First-principles data

1. ordered Cd₀.₂Hg₀.₄Zn₀.₄S (R3m, #160): HSE06 theoretical E_gap 1.44 eV
2. BeMg₃S₂Se₂ (R3m, #160): HSE06 theoretical E_gap 3.55 eV
3. TiNbW₂Al₁₂ (Pmmm, #47), under uniaxial strain of +1.5% in the [100] direction, other dimensions fixed: HSE06 theoretical E_gap 0.00 eV
4. Ti₂Cd (P6₃/mmc, #194): GGA-PBEsol theoretical E_gap 0.00 eV